{"formula": "substoichiometric polar Pca2_1 ZrO2 with uncompensated oxygen vacancies occupying 3.12% of the O sublattice", "case": "(001) film at -2% biaxial strain (Zr32O62 cell), uniform switching through the Pbcm phase, oxygen moving across the cation layers", "xc": "r²SCAN", "remark": "the same calculation in r2SCAN+rVV10 missed its lab check; real films switch at far lower fields", "intrinsic coercive field from the path's steepest slope (forward) [MV/cm]": 16.0, "intrinsic coercive field from the path's steepest slope (backward) [MV/cm]": 15.8}
{"formula": "Zr–O bond cleavage in the zirconium silicate cluster model Zr(OH)3–OSi(OH)3 by aqueous H2O2 with the reagent's O–O bond left intact", "case": "microsolvated by 3 extra waters, 1 mol/L etchant, metal binds the entering ligand first", "xc": "PBE0-D3(BJ)/SMD//B3LYP-D4", "remark": "this method missed its lab check; includes the metal's uptake of water; the metal may hold too few waters; forms with a further bridge, which can be much lower, were left out", "Gibbs energy of the third intermediate relative to the separated reactants (with the bond whole and a new group other than water on the metal, 25 °C) [kJ/mol]": -47.1, "Gibbs energy of the fourth transition state relative to the separated reactants (2 H transfers, 25 °C) [kJ/mol]": -11.5, "Gibbs energy of the fourth intermediate relative to the separated reactants (with the bond whole and a new group other than water on the metal, 25 °C) [kJ/mol]": -14.4, "Gibbs energy of the fifth transition state relative to the separated reactants (Zr-O breaks, 25 °C) [kJ/mol]": -0.6, "Gibbs energy of the product complex relative to the separated reactants (25 °C) [kJ/mol]": -15.9}
{"formula": "β-Si3N4 (0001) with surface densities of 6.0 F and 6.0 NH per square nanometre", "case": "one impact of a neutral 25 eV Ar atom, impinging normally, impact parameters 0.15 Å (H, 0.7 Å above the top) and 0.52 Å (N, 0.2 Å below the top), slab 0 K", "xc": "r²SCAN molecular dynamics", "remark": "not checked against measurements; the slab is thin for this impact; one trajectory, not a mean", "kinetic energy of the reflected Ar [eV]": 2.45, "share of its energy that the reflected Ar keeps [%]": 9.8, "exit angle of the reflected Ar (from the normal) [degrees]": 21, "scattering angle of the reflected Ar (from its incident direction) [degrees]": 159}
{"formula": "Ru(10-15) precovered with 8.9 O/nm², with cyclo[CCCCHCH] adsorbed", "case": "cell cross-section 1.35 nm^2", "xc": "rev-vdW-DF2", "remark": "this method missed its lab check on clean surfaces; the layer rearranges into a higher form than its reference, and a lower one may exist; the search may have missed a lower arrangement of the layer", "formation energy (against CH4(g) and H2(g)) [eV]": 6.86, "change in adsorption energy from the clean surface (positive if weaker) [eV]": 1.48}